Calculations on an ultrathin sheet of AsNi2Se2 (bilayer, parallel stacking, Se over Se) with r2SCAN+D3(BJ) yield a WF of 5.36 eV.
Calculations on AgCo2Cu2Ni (Cm) (2/2 superlattice) with EAM (force field) yield a bulk modulus of 126 GPa.
Calculations on IrPbSn (P4/nmm) (1/1 superlattice) with HSE06 yield a calculated E_gap of 0.00 eV.
With HISS+SOC, we obtain for AlRe4W (F-43m) a calculated E_gap of 0.00 eV.
With HSEsol, we obtain for yttrium disulfide (Immm) a strong-absorption onset (α = 10 μm⁻¹) of 3.765 eV, a reflectivity R(λ = 589 nm) of 20.35 %, an index of refraction at 589 nm of 2.643, a k (589 nm) of 0.000, an index of refraction at 193 nm of 2.249 and a k (193 nm) of 1.893.
With RPA@PBEsol, we obtain for L10 PtV (remark: doubtful: it includes the strain energy of another functional's geometry) a formation energy per atom of -0.62 eV per atom.
With r2SCAN, we obtain for MnNi3Pd2Pt2 (P4/nmm) (2/2 superlattice) a magnetic moment of 0.96 μ_B/atom.
Calculations on BaGaSb (P3m1) with WC yield a calculated E_gap of 0.18 eV.
With LDA, we obtain for Au2Ga (Pnma) (remark: doubtful: the cells may differ in a second way, such as a distortion that only some of them made, so their differences needn't come from the stated change) a DOS within ~0.4 eV of EF of 0.265 states/eV per atom.
Calculations on A15 trimolybdenum silicide (Pm-3n) with vdW-DF3-opt1 yield a DOS within ~0.4 eV of EF of 0.490 states/eV per atom.
Calculations on AgAuTi2 (Pmm2) (1/1 superlattice) with EAM (force field) yield a shear modulus (VRH average) of 30.01 GPa, a Hill Young's modulus EH of 83.21 GPa, a largest normal-mode wavenumber at the simulation cell's Brillouin-zone center of 232.6 cm⁻¹, a Voigt-Reuss-Hill Poisson ratio ν_VRH of 0.386, a longitudinal acoustic velocity (polycrystalline average) of 4.161 km/s and a transverse wave speed cT in a polycrystalline solid of 1.792 km/s.
With PBEsol+D3(BJ), we obtain for AgAuBr2CuI2 (C2) (1/1 superlattice) a DOS within ~0.4 eV of EF of 0.823 states/eV per atom.